First-principles data

initially bare Cu(100), after adsorbing 3.9 Br per nm², reaction 1/2 Br2(g) → Br(surface), 1.01 nm² cell by r2SCAN+rVV10 (remark: this method missed its lab check) -> avg. reaction energy, zero to current coverage -2.40 eV, coverage-averaged reaction energy, 1.0 nm⁻² → this coverage -2.41 eV